First-principles data

[r²SCAN+rVV10] Ir6Sn5B2 in P-62m, #189: formation energy from the elements = -0.31 eV per atom
[DFT (r2SCAN)] potassium iodate in I23, #197: formation energy from the elements = -0.99 eV per atom [observed: KIO3 (P1): formation enthalpy -119.5 kcal/mol (single crystal, 298 K)]
[DFT (r2SCAN)] Mg2PtSb in Fm-3m: formation energy from the elements = -0.41 eV per atom
[DFT (r2SCAN)] AlB4O6N in P6_3mc, #186: formation energy from the elements = -2.57 eV per atom